Simulation summary

Compound, Space group, System, Functional, Remark, top zone-centre optical mode [cm-1]
SnGeSi6, No. 25, pressurized to 3 GPa, PET-OMAD-S (machine-learned potential), without LO-TO splitting, 495
Al4N3P, P-43m, at 4 GPa, r²SCAN, without LO-TO splitting, 602
Pb2TiSe2S2, No. 42, lattice fixed to that of Cd2TiSe2S2, PET-OMat-S (machine-learned potential), without LO-TO splitting, 395
Ca2MgN2 (calcium magnesium nitride), No. 12, (001) in-plane biaxial strain of +1%, HSE, without LO-TO splitting, 576
Pb4GeSn3, No. 8, -, r²SCAN, without LO-TO splitting, 185
MgHg3S2Te2, R3m, -, GGA-PBEsol, without LO-TO splitting, 275
PbSi4C5, No. 119, -, PET-MAD-S 1.6+D3(BJ) (machine-learned potential), without LO-TO splitting, 861
YAl2CNO, R-3m, -, r²SCAN, without LO-TO splitting, 785